Calculated properties

## Si(111) covered by 1 ML H (one per top Si atom), etch step (*Si)3SiF + HCl(g) → (*Si)2SiClF + *SiH (HCl breaking the Si-Si back bond), lateral cell area of 1.15 nm²
transition-state theory on HSE06-D3(BJ)//r²SCAN+rVV10 results
remark: r2SCAN+rVV10 missed its lab check on barriers
log10 of the rate of crossing the barrier in s⁻¹ (from the gas at 1 Torr, per free site, 25 °C): -24.8
log10 of the rate of crossing the barrier in s⁻¹ (from the gas at 1 Torr, per free site, 250 °C): -12.9
log10 of the rate of crossing the barrier in s⁻¹ (from the gas at 1 Torr, per free site, 600 °C): -6.4
log10 of the rate constant of crossing the barrier in s⁻¹ (from the adsorbed state, 25 °C): -19.2
log10 of the rate constant of crossing the barrier in s⁻¹ (from the adsorbed state, 250 °C): -5.9

## hydroxylated m-HfO2(001) (7.6 bridging OH nm⁻²), etch step *Hf + *OH + HI(g) → *Hf-I + H2O(g) (HI turning OH into H2O), lateral cell area of 1.06 nm²
transition-state theory on ωB97M-V//r²SCAN+rVV10 results
remark: not checked against measurements; a barrierless path may exist; the products lie above the transition state
log10 of the rate of crossing the barrier in s⁻¹ (from the gas at 1 Torr, per free site, 250 °C): 4.3
log10 of the rate of crossing the barrier in s⁻¹ (from the gas at 1 Torr, per free site, 600 °C): 3.6
log10 of the rate constant of crossing the barrier in s⁻¹ (from the adsorbed state, 25 °C): 7.8
log10 of the rate constant of crossing the barrier in s⁻¹ (from the adsorbed state, 250 °C): 9.6
log10 of the rate constant of crossing the barrier in s⁻¹ (from the adsorbed state, 600 °C): 10.5

## α-cristobalite SiO2(101) terminated by 4.9 non-geminal single silanol groups per nm², reaction O-SiMe2(NMe2)* + H → O-SiMe(NMe2)(CH2)* + H2 (hydrogen abstraction by a radical; following O-H* + SiMe2(NMe2)2 → O-SiMe2(NMe2)* + HNMe2; the grafted Si is bonded to one O of the surface), 1.63 nm² slab cell
transition-state theory on rev-vdW-DF2//r²SCAN+rVV10 results
remark: not checked against measurements
log10 of the rate of crossing the barrier in s⁻¹ (from the gas at 1 Torr, per free site, 100 °C): 4.6
log10 of the rate of crossing the barrier in s⁻¹ (from the gas at 1 Torr, per free site, 200 °C): 4.8
log10 of the rate of crossing the barrier in s⁻¹ (from the gas at 1 Torr, per free site, 300 °C): 4.9
log10 of the rate of crossing the barrier in s⁻¹ (from the gas at 1 Torr, per free site, 400 °C): 5.0

## hydrogen-terminated 4H-SiC(0001) surface, reaction AlCH3(g) + H* → AlH(CH3)* (insertion in a surface bond) at a surface Si atom, 0.98 nm² slab cell
transition-state theory on ωB97M-V//r²SCAN+rVV10 results
remark: not checked against measurements
log10 of the rate of crossing the barrier in s⁻¹ (from the gas at 1 Torr, per free site, 1100 °C): 0.6
log10 of the rate of crossing the barrier in s⁻¹ (from the gas at 1 Torr, per free site, 1350 °C): 1.0
log10 of the rate of crossing the barrier in s⁻¹ (from the gas at 1 Torr, per free site, 1600 °C): 1.3

## otherwise H-covered Ge(110), reaction GeCl4(g) → GeCl3* + Cl* (dissociative adsorption) at two bonded surface atoms (bare Ge and bare Ge), 1.36 nm² cell
transition-state theory on HSE06-D3(BJ)//r²SCAN+rVV10 results
remark: r2SCAN+rVV10 missed its lab check on barriers
log10 of the rate of crossing the barrier in s⁻¹ (from the gas at 1 Torr, per free site, 300 °C): 3.0
log10 of the rate of crossing the barrier in s⁻¹ (from the gas at 1 Torr, per free site, 400 °C): 2.8
log10 of the rate of crossing the barrier in s⁻¹ (from the gas at 1 Torr, per free site, 500 °C): 2.6
log10 of the rate constant of crossing the barrier in s⁻¹ (from the adsorbed state, 300 °C): 9.6
log10 of the rate constant of crossing the barrier in s⁻¹ (from the adsorbed state, 400 °C): 10.0
log10 of the rate constant of crossing the barrier in s⁻¹ (from the adsorbed state, 500 °C): 10.3

## H:Si(001)-2×1, reaction GeCl2(g) + H* → GeHCl2* (insertion in a surface bond) at a surface Ge atom next to Ge, periodic cell with a 2.36 nm² cross section
transition-state theory on HSE06-D3(BJ)//r²SCAN+rVV10 results
remark: not checked against measurements
log10 of the rate of crossing the barrier in s⁻¹ (from the gas at 1 Torr, per free site, 400 °C): -2.2
log10 of the rate of crossing the barrier in s⁻¹ (from the gas at 1 Torr, per free site, 600 °C): -1.4
log10 of the rate of crossing the barrier in s⁻¹ (from the gas at 1 Torr, per free site, 800 °C): -0.8
log10 of the rate of crossing the barrier in s⁻¹ (from the gas at 1 Torr, per free site, 1000 °C): -0.4
log10 of the rate constant of crossing the barrier in s⁻¹ (from the adsorbed state, 400 °C): 3.9
log10 of the rate constant of crossing the barrier in s⁻¹ (from the adsorbed state, 600 °C): 5.9

## monolayer MoS2, with one top S in 16 missing, etch step SOCl2(g) → Cl (on 3 Mo) + SOCl (near the surface, with no covalent bond to it) (SOCl2 breaking its S-Cl bond), 1.40 nm² cell
transition-state theory on RPBE//r²SCAN+rVV10 results
remark: not checked against measurements; the path was followed in a higher electronic state
log10 of the rate of crossing the barrier in s⁻¹ (from the gas at 1 Torr, per free site, 25 °C): -10.8
log10 of the rate of crossing the barrier in s⁻¹ (from the gas at 1 Torr, per free site, 250 °C): -5.7
log10 of the rate of crossing the barrier in s⁻¹ (from the gas at 1 Torr, per free site, 600 °C): -2.7

## clean Si(001)-2×1, reaction PH3(g) → PH2* + H* (dissociative adsorption; PH2 goes to the Si atom and H to the Ga atom) at the two atoms of one dimer (bare Si and bare Ga), 2.36 nm² cell
transition-state theory on HSE06-D3(BJ)//r²SCAN+rVV10 results
remark: r2SCAN+rVV10 missed its lab check on barriers
log10 of the rate of crossing the barrier in s⁻¹ (from the gas at 1 Torr, per free site, 400 °C): 2.7
log10 of the rate of crossing the barrier in s⁻¹ (from the gas at 1 Torr, per free site, 600 °C): 2.8
log10 of the rate of crossing the barrier in s⁻¹ (from the gas at 1 Torr, per free site, 800 °C): 2.8
log10 of the rate of crossing the barrier in s⁻¹ (from the gas at 1 Torr, per free site, 1000 °C): 2.9